- TiPu2Rb3Se6 (space group C2/m, #12): r²SCAN+rVV10 average partial charge on rubidium by Bader partitioning 0.78 e, average partial charge on plutonium by Bader partitioning 1.72 e, average partial charge on titanium by Bader partitioning 1.64 e, average partial charge on selenium by Bader partitioning -1.24 e
- HfTiCoNi (space group F-43m): r2SCAN ε_2^inter(0.5 eV) 66, ε_2^inter(0.75 eV) 47, ε_2^inter(1 eV) 30, ε_2^inter(1.25 eV) 23, ε_2^inter(1.5 eV) 17, ε_2^inter(2 eV) 14
- MnPb2SrBr8 (space group P2/m, #10): r²SCAN+U+rVV10 shifted to the HSE06 gap static refractive index n(0) 2.04, ε_∞ 4.16, real refractive index (589 nm) 2.12, optical birefringence (λ → ∞) 0.019, Δn(589 nm) 0.017, V_d 17
- Cd2RaRb2O4 (space group C2/m, #12): r2SCAN electron effective mass m* 0.42 m_0